Simulation summary

Nb3TaGa4O16 in #5 | r²SCAN | enthalpy of mixing ΔH_mix from the P2/c end members GaTaO4 and GaNbO4 -0.165 meV/atom